Crystal	Space group	Functional	Rigidity modulus [GPa]	Elastic modulus [GPa]	Transverse contraction ratio	Mass density [g/cc]	Inverse volume compressibility [GPa]	AU
CrRh2Te4	C2/m, no. 12	DFT-r2SCAN	35.5	89.9	0.27	7.80	60.2	0.57